Simulation summary

When the sodium vanadium sulfide Na3VS4 in P-421c is calculated with r2SCAN+rVV10, the energy of formation is -1.22 eV/atom.
We ran DFT (r2SCAN) on Li7O2BrCl2 in I4/mmm and found that its energy of formation is -1.95 eV/atom.
We ran r2SCAN+rVV10 on ordered Ga0.75Al0.25Sb in I-42m and found that its energy of formation is -0.21 eV/atom.
When TiHCl in Pmmn is calculated with rev-vdW-DF2, the energy of formation is -0.94 eV/atom.
When the zirconium chloride ZrCl3 in P63/mcm is calculated with DFT (PBE), the energy of formation is -1.82 eV/atom. Experiment gives ZrCl3 (phase not stated) a formation enthalpy of -179 kcal/mol (single crystal, 298.15 K).
When the barium zinc hydride Ba2ZnH6 in Fm-3m is calculated with DFT (LDA), the energy of formation is -0.54 eV/atom.
When the titanium carbide Ti4C3 in C2/m is calculated with DFT (r2SCAN), the energy of formation is -0.94 eV/atom.
We ran DFT (r2SCAN) on the cesium lithium aluminum fluoride Cs2LiAlF6 in R-3m and found that its energy of formation is -3.44 eV/atom.
We ran DFT (r2SCAN) on the silver tin phosphide AgSn3P4 in Pm-3m and found that its energy of formation is 0.10 eV/atom.
We ran DFT (r2SCAN) on L10 CoNi and found that its energy of formation is -0.01 eV/atom.
We ran r2SCAN+rVV10 on the cadmium iodide CdI2 in R-3m and found that its energy of formation is -0.71 eV/atom. Experiment gives CdI2 (hexagonal) a formation enthalpy of -203.3 kJ/mol (298 K).
We ran r2SCAN+rVV10 on cubic perovskite KCaH3 and found that its energy of formation is -0.50 eV/atom.